| Crystal | Case | Theory | Remark | Result |
|---|---|---|---|---|
| pair of neutral Mn and Ag atoms in vacuum | lowest electronic state found, classical scattering by the repulsive part of the potential, by centre-of-mass energy | scalar-relativistic MP2 | not checked against measurements | momentum-transfer cross section at 100 eV 4.07 Å²; momentum-transfer cross section at 300 eV 2.50 Å²; momentum-transfer cross section at 1000 eV 1.39 Å²; momentum-transfer cross section at 3000 eV 0.745 Å² |
| pair of neutral B and Ar atoms in vacuum | lowest electronic state found, classical scattering by the repulsive part of the potential, by centre-of-mass energy | scalar-relativistic CCSD(T) | not checked against measurements | momentum-transfer cross section at 100 eV 2.07 Å²; momentum-transfer cross section at 300 eV 1.02 Å²; momentum-transfer cross section at 1000 eV 0.394 Å²; momentum-transfer cross section at 3000 eV 0.145 Å² |
| pair of neutral Mn and Co atoms in vacuum | lowest electronic state found, classical scattering by the repulsive part of the potential, by centre-of-mass energy | scalar-relativistic LDA | not checked against measurements | momentum-transfer cross section at 100 eV 2.90 Å²; momentum-transfer cross section at 300 eV 1.85 Å²; momentum-transfer cross section at 1000 eV 1.02 Å²; momentum-transfer cross section at 3000 eV 0.539 Å² |
| pair of neutral F and Cr atoms in vacuum | lowest electronic state found, classical scattering by the repulsive part of the potential, by centre-of-mass energy | scalar-relativistic r2SCAN | not checked against measurements | momentum-transfer cross section at 100 eV 2.18 Å²; momentum-transfer cross section at 300 eV 1.24 Å²; momentum-transfer cross section at 1000 eV 0.618 Å²; momentum-transfer cross section at 3000 eV 0.266 Å² |
| an isolated pair of neutral Be and Mo atoms | lowest electronic state found, classical scattering by the repulsive part of the potential, by centre-of-mass energy | scalar-relativistic LDA | not checked against measurements | momentum-transfer cross section at 100 eV 2.17 Å²; momentum-transfer cross section at 300 eV 1.19 Å²; momentum-transfer cross section at 1000 eV 0.530 Å²; momentum-transfer cross section at 3000 eV 0.216 Å² |
| an isolated pair of neutral C and Se atoms | lowest electronic state found, classical scattering by the repulsive part of the potential, by centre-of-mass energy | scalar-relativistic ωB97M-V | not checked against measurements | momentum-transfer cross section at 100 eV 2.36 Å²; momentum-transfer cross section at 300 eV 1.31 Å²; momentum-transfer cross section at 1000 eV 0.594 Å²; momentum-transfer cross section at 3000 eV 0.250 Å² |
| pair of neutral Ti and Ir atoms in vacuum | lowest electronic state found, classical scattering by the repulsive part of the potential, by centre-of-mass energy | scalar-relativistic ωB97M-V | not checked against measurements | momentum-transfer cross section at 100 eV 3.97 Å²; momentum-transfer cross section at 300 eV 2.63 Å²; momentum-transfer cross section at 1000 eV 1.53 Å²; momentum-transfer cross section at 3000 eV 0.824 Å² |
| pair of neutral B and Cr atoms in vacuum | lowest electronic state found, classical scattering by the repulsive part of the potential, by centre-of-mass energy | scalar-relativistic CCSD(T) | not checked against measurements | momentum-transfer cross section at 100 eV 1.78 Å²; momentum-transfer cross section at 300 eV 1.00 Å²; momentum-transfer cross section at 1000 eV 0.426 Å²; momentum-transfer cross section at 3000 eV 0.169 Å² |
| pair of neutral Ar and Lu atoms in vacuum | lowest electronic state found, classical scattering by the repulsive part of the potential, by centre-of-mass energy | scalar-relativistic ωB97M-V | not checked against measurements | momentum-transfer cross section at 100 eV 4.35 Å²; momentum-transfer cross section at 300 eV 2.59 Å²; momentum-transfer cross section at 1000 eV 1.36 Å²; momentum-transfer cross section at 3000 eV 0.706 Å² |
| pair of neutral Fe and Ir atoms in vacuum | lowest electronic state found, classical scattering by the repulsive part of the potential, by centre-of-mass energy | scalar-relativistic PBE0 | not checked against measurements | momentum-transfer cross section at 100 eV 4.00 Å²; momentum-transfer cross section at 300 eV 2.66 Å²; momentum-transfer cross section at 1000 eV 1.56 Å²; momentum-transfer cross section at 3000 eV 0.876 Å² |
| pair of neutral Si and Sb atoms in vacuum | lowest electronic state found, classical scattering by the repulsive part of the potential, by centre-of-mass energy | scalar-relativistic CCSD(T) | not checked against measurements; the basis may hold a barely bound electron too tightly | momentum-transfer cross section at 3000 eV 0.591 Å² |
| an isolated pair of neutral Ne and Ti atoms | lowest electronic state found, classical scattering by the repulsive part of the potential, by centre-of-mass energy | scalar-relativistic ωB97M-V | not checked against measurements | momentum-transfer cross section at 100 eV 2.56 Å²; momentum-transfer cross section at 300 eV 1.37 Å²; momentum-transfer cross section at 1000 eV 0.656 Å²; momentum-transfer cross section at 3000 eV 0.277 Å² |
| an isolated pair of neutral Cu and Br atoms | lowest electronic state found, classical scattering by the repulsive part of the potential, by centre-of-mass energy | scalar-relativistic Hartree-Fock | not checked against measurements | momentum-transfer cross section at 100 eV 3.67 Å²; momentum-transfer cross section at 300 eV 2.34 Å²; momentum-transfer cross section at 1000 eV 1.32 Å²; momentum-transfer cross section at 3000 eV 0.678 Å² |
| pair of neutral Na and Sc atoms in vacuum | lowest electronic state found, classical scattering by the repulsive part of the potential, by centre-of-mass energy | scalar-relativistic PBE0 | not checked against measurements | momentum-transfer cross section at 100 eV 2.91 Å²; momentum-transfer cross section at 300 eV 1.49 Å²; momentum-transfer cross section at 1000 eV 0.689 Å²; momentum-transfer cross section at 3000 eV 0.292 Å² |
| pair of neutral Rb and Te atoms in vacuum | lowest electronic state found, classical scattering by the repulsive part of the potential, by centre-of-mass energy | scalar-relativistic Hartree-Fock | not checked against measurements | momentum-transfer cross section at 100 eV 5.75 Å²; momentum-transfer cross section at 300 eV 3.46 Å²; momentum-transfer cross section at 1000 eV 1.87 Å²; momentum-transfer cross section at 3000 eV 0.975 Å² |
| an isolated pair of neutral Cr and Re atoms | lowest electronic state found, classical scattering by the repulsive part of the potential, by centre-of-mass energy | scalar-relativistic PBE0 | not checked against measurements | momentum-transfer cross section at 100 eV 3.83 Å²; momentum-transfer cross section at 300 eV 2.57 Å²; momentum-transfer cross section at 1000 eV 1.52 Å²; momentum-transfer cross section at 3000 eV 0.835 Å² |
| pair of neutral Ge and Mo atoms in vacuum | lowest electronic state found, classical scattering by the repulsive part of the potential, by centre-of-mass energy | scalar-relativistic PBE0 | not checked against measurements | momentum-transfer cross section at 100 eV 4.38 Å²; momentum-transfer cross section at 300 eV 2.71 Å²; momentum-transfer cross section at 1000 eV 1.46 Å²; momentum-transfer cross section at 3000 eV 0.790 Å² |
| pair of neutral P and In atoms in vacuum | lowest electronic state found, classical scattering by the repulsive part of the potential, by centre-of-mass energy | scalar-relativistic PBE0 | not checked against measurements | momentum-transfer cross section at 100 eV 3.87 Å²; momentum-transfer cross section at 300 eV 2.37 Å²; momentum-transfer cross section at 1000 eV 1.25 Å²; momentum-transfer cross section at 3000 eV 0.600 Å² |
| pair of neutral Rh and Hg atoms in vacuum | lowest electronic state found, classical scattering by the repulsive part of the potential, by centre-of-mass energy | scalar-relativistic r2SCAN | not checked against measurements | momentum-transfer cross section at 100 eV 5.53 Å²; momentum-transfer cross section at 300 eV 3.60 Å²; momentum-transfer cross section at 1000 eV 2.09 Å²; momentum-transfer cross section at 3000 eV 1.18 Å² |
| an isolated pair of neutral In and Ir atoms | lowest electronic state found, classical scattering by the repulsive part of the potential, by centre-of-mass energy | scalar-relativistic LDA | not checked against measurements | momentum-transfer cross section at 100 eV 5.44 Å²; momentum-transfer cross section at 300 eV 3.61 Å²; momentum-transfer cross section at 1000 eV 2.10 Å²; momentum-transfer cross section at 3000 eV 1.19 Å² |
| pair of neutral Ti and Mo atoms in vacuum | lowest electronic state found, classical scattering by the repulsive part of the potential, by centre-of-mass energy | scalar-relativistic LDA | not checked against measurements | momentum-transfer cross section at 100 eV 3.55 Å²; momentum-transfer cross section at 300 eV 2.34 Å²; momentum-transfer cross section at 1000 eV 1.32 Å²; momentum-transfer cross section at 3000 eV 0.664 Å² |
| an isolated pair of neutral F and Se atoms | lowest electronic state found, classical scattering by the repulsive part of the potential, by centre-of-mass energy | scalar-relativistic r2SCAN | not checked against measurements | momentum-transfer cross section at 100 eV 2.58 Å²; momentum-transfer cross section at 300 eV 1.58 Å²; momentum-transfer cross section at 1000 eV 0.753 Å²; momentum-transfer cross section at 3000 eV 0.339 Å² |
| an isolated pair of neutral Mg and Pd atoms | lowest electronic state found, classical scattering by the repulsive part of the potential, by centre-of-mass energy | scalar-relativistic r2SCAN | not checked against measurements | momentum-transfer cross section at 100 eV 3.55 Å²; momentum-transfer cross section at 300 eV 2.13 Å²; momentum-transfer cross section at 1000 eV 1.05 Å²; momentum-transfer cross section at 3000 eV 0.502 Å² |
| an isolated pair of neutral B and Rh atoms | lowest electronic state found, classical scattering by the repulsive part of the potential, by centre-of-mass energy | scalar-relativistic PBE0 | not checked against measurements | momentum-transfer cross section at 100 eV 2.25 Å²; momentum-transfer cross section at 300 eV 1.34 Å²; momentum-transfer cross section at 1000 eV 0.620 Å²; momentum-transfer cross section at 3000 eV 0.269 Å² |
| pair of neutral Be and Ag atoms in vacuum | lowest electronic state found, classical scattering by the repulsive part of the potential, by centre-of-mass energy | scalar-relativistic PBE0 | not checked against measurements | momentum-transfer cross section at 100 eV 2.27 Å²; momentum-transfer cross section at 300 eV 1.26 Å²; momentum-transfer cross section at 1000 eV 0.555 Å²; momentum-transfer cross section at 3000 eV 0.233 Å² |
| pair of neutral Mg and Ar atoms in vacuum | lowest electronic state found, classical scattering by the repulsive part of the potential, by centre-of-mass energy | scalar-relativistic MP2 | not checked against measurements | momentum-transfer cross section at 100 eV 3.12 Å²; momentum-transfer cross section at 300 eV 1.56 Å²; momentum-transfer cross section at 1000 eV 0.706 Å²; momentum-transfer cross section at 3000 eV 0.287 Å² |
| pair of neutral Kr and Sb atoms in vacuum | lowest electronic state found, classical scattering by the repulsive part of the potential, by centre-of-mass energy | scalar-relativistic Hartree-Fock | not checked against measurements | momentum-transfer cross section at 100 eV 5.46 Å²; momentum-transfer cross section at 300 eV 3.31 Å²; momentum-transfer cross section at 1000 eV 1.82 Å²; momentum-transfer cross section at 3000 eV 0.946 Å² |
| an isolated pair of neutral Na and Ge atoms | lowest electronic state found, classical scattering by the repulsive part of the potential, by centre-of-mass energy | scalar-relativistic ωB97M-V | not checked against measurements | momentum-transfer cross section at 100 eV 2.87 Å²; momentum-transfer cross section at 300 eV 1.70 Å²; momentum-transfer cross section at 1000 eV 0.817 Å²; momentum-transfer cross section at 3000 eV 0.372 Å² |
| an isolated pair of neutral Hg and Tl atoms | lowest electronic state found, classical scattering by the repulsive part of the potential, by centre-of-mass energy | scalar-relativistic Hartree-Fock | not checked against measurements | momentum-transfer cross section at 100 eV 6.35 Å²; momentum-transfer cross section at 300 eV 4.21 Å²; momentum-transfer cross section at 1000 eV 2.46 Å²; momentum-transfer cross section at 3000 eV 1.41 Å² |
| pair of neutral In and La atoms in vacuum | lowest electronic state found, classical scattering by the repulsive part of the potential, by centre-of-mass energy | scalar-relativistic CCSD(T) | not checked against measurements | momentum-transfer cross section at 100 eV 5.91 Å²; momentum-transfer cross section at 300 eV 3.69 Å²; momentum-transfer cross section at 1000 eV 2.10 Å²; momentum-transfer cross section at 3000 eV 1.12 Å² |
| an isolated pair of neutral Sr and Rh atoms | lowest electronic state found, classical scattering by the repulsive part of the potential, by centre-of-mass energy | scalar-relativistic r2SCAN | not checked against measurements | momentum-transfer cross section at 100 eV 4.53 Å²; momentum-transfer cross section at 300 eV 3.00 Å²; momentum-transfer cross section at 1000 eV 1.72 Å²; momentum-transfer cross section at 3000 eV 0.900 Å² |
| pair of neutral Lu and Pt atoms in vacuum | lowest electronic state found, classical scattering by the repulsive part of the potential, by centre-of-mass energy | scalar-relativistic ωB97M-V | not checked against measurements | momentum-transfer cross section at 100 eV 5.14 Å²; momentum-transfer cross section at 300 eV 3.50 Å²; momentum-transfer cross section at 1000 eV 2.14 Å²; momentum-transfer cross section at 3000 eV 1.27 Å² |